Within DFT (r2SCAN), the (100) surface of TaW6 [I4/mmm] (4.8 Å film) is found to have a density of states within about 0.2 eV of the Fermi energy of 1.021 states/eV per atom. Within DFT (PBEsol), the (11-20) surface of CePdP [P63/mmc] (6.2 Å film) is found to have a density of states within about 0.2 eV of the Fermi energy of 2.793 states/eV per atom, a spin polarization near EF of 81.52 % and a maximum site-projected spin moment of 0.777 μB. The (101) face of Ti6CBi2 [I4/mmm] (thickness t = 9.7 Å) was studied in SOGGA, where its density of states within about 0.2 eV of the Fermi energy equals 1.227 states/eV per atom. Ti4InSbN2 [P-6m2] was studied in r2SCAN+D3(BJ)-ATM, where its density of states within about 0.2 eV of the Fermi energy equals 0.655 states/eV per atom. Within hybrid DFT (HSE06), the (110) face of Ti3Nb2Ru5 [P4/mmm] (thickness t = 8.7 Å) is found to have a density of states within about 0.2 eV of the Fermi energy of 0.428 states/eV per atom. PtAg5 [P-62m] was studied in r2SCAN+SOC, where its density of states within about 0.2 eV of the Fermi energy equals 0.283 states/eV per atom. The (10-11) face of Pd6Ga8Al [R-3] (thickness t = 11.7 Å) was studied in BLYP, where its density of states within about 0.2 eV of the Fermi energy equals 0.328 states/eV per atom. Within DFT (r2SCAN), the (100) face of LaZnAl [Imm2] (thickness t = 9.2 Å) is found to have a density of states within about 0.2 eV of the Fermi energy of 0.650 states/eV per atom. The (110) surface of Hf2Zr2NbN5 [I4mm] (9.0 Å film) was studied in vdW-DF3-opt1, where its density of states within about 0.2 eV of the Fermi energy equals 0.304 states/eV per atom. The (010) face of Sc6AsS5 [C2/m] (thickness t = 16.5 Å) was studied in DFT (PBEsol), where its density of states within about 0.2 eV of the Fermi energy equals 0.461 states/eV per atom. Within DFT-LDA, SrNbIr [P4/nmm] is found to have a density of states within about 0.2 eV of the Fermi energy of 0.802 states/eV per atom. Within r2SCAN+D3(BJ), a 2D sheet of Hf4ZrSTe9 [Cm] (1L) is found to have a density of states within about 0.2 eV of the Fermi energy of 0.165 states/eV per atom. Within DFT (r2SCAN), Rb3O4F [I4/mmm] is found to have a density of states within about 0.2 eV of the Fermi energy of 1.441 states/eV per atom. The (100) face of CsCo2S2 [I4/mmm] (thickness t = 7.4 Å) was studied in DFT-LDA, where its density of states within about 0.2 eV of the Fermi energy equals 0.678 states/eV per atom and its maximum site-projected spin moment equals 0.000 μB. Within DFT (PBEsol), the (010) face of Hf3ZrC2N2 [C2/m] (thickness t = 6.5 Å) is found to have a density of states within about 0.2 eV of the Fermi energy of 0.525 states/eV per atom. ZrCuGeAs [P4/nmm] was studied in DFT-LDA, where its density of states within about 0.2 eV of the Fermi energy equals 0.160 states/eV per atom. The (11-20) surface of WB2 [R-3m] (9.0 Å film) was studied in hybrid DFT (HSE06), where its density of states within about 0.2 eV of the Fermi energy equals 0.298 states/eV per atom. The (110) face of Pt4Ni [I4/m] (thickness t = 12.9 Å) was studied in DFT (PBEsol), where its density of states within about 0.2 eV of the Fermi energy equals 1.785 states/eV per atom, its spin polarization near EF equals -17.22 % and its maximum site-projected spin moment equals 0.674 μB. The (110) face of WIr [P4/mmm] (thickness t = 5.8 Å) was studied in WC, where its density of states within about 0.2 eV of the Fermi energy equals 1.005 states/eV per atom. Within HSE12s, the (001) surface of LaFeSi2 [Cmcm] (6.0 Å film) is found to have a density of states within about 0.2 eV of the Fermi energy of 0.289 states/eV per atom, a spin polarization near EF of 1.41 % and a maximum site-projected spin moment of 3.071 μB. La3Rh2CuIn3 [P-62m] was studied in HSEsol, where its density of states within about 0.2 eV of the Fermi energy equals 0.555 states/eV per atom. Within DFT (r2SCAN), the (111) surface of CoPt3 [Pm-3m] (4.4 Å film) (remark: doubtful) is found to have a density of states within about 0.2 eV of the Fermi energy of 0.871 states/eV per atom and a spin polarization near EF of -31.23 %. Within DFT-LDA, the (100) face of MgPd2 [Pnma] (thickness t = 10.9 Å) is found to have a density of states within about 0.2 eV of the Fermi energy of 0.412 states/eV per atom. Within r2SCAN+SOC, the (110) face of HfTaC2 [P4/nmm] (thickness t = 9.0 Å) is found to have a density of states within about 0.2 eV of the Fermi energy of 0.205 states/eV per atom.